Mg3ZnO4 (Pm-3m) by revPBE (remark: doubtful: it includes the strain energy of another functional's geometry) → ΔE (vs. R-3m phase) -3.71 meV/atom
hcp Ag (P63/mmc), +1.2% biaxial strain in the (10-10) plane by SCC-DFTB (tight binding) → lowest Γ-point phonon frequency excluding acoustic modes (imaginary reported as negative) 38.52 1/cm
ordered Cd0.5Zn0.5SnO3 (R3, No. 146), R3 configuration, 46% heteroatomic pairs by MACE-MPA-0 (machine-learned potential) → atomic volume 13 Å3/atom
GaAsP2Se6 (P21), -2% biaxial strain in the (100) plane by LDA → computed Eg (direct) 0.446 eV
Zn3CdS2SeTe (Cm), +0.5% biaxial strain in the (001) plane by r²SCAN → computed band gap 0.9 eV
BNbO4 (Cmmm, No. 65) by GW (G₀W₀@PBE) → computed Eg (direct) 1.827 eV
GaNbO4 (Cmmm), +1% biaxial strain in the (001) plane by GGA-PBE → cell parameter a 6.612 Å, length of lattice vector b 6.868 Å, unit cell dimension c 3.024 Å, mass per unit volume 5.481 g/cm^3, mean nearest-neighbour (NN) spacing 1.996 Å, distance from oxygen to the closest atom in its first coordination shell 1.994 Å
Al4SeS3 (P-3m1), P-3m1 order with 17% unlike pairs by PBE+D3(BJ) → direction-averaged hole mass mh (harmonic mean) 0.562 m₀, energy relative to the P3m1 ordering 0.008 meV/atom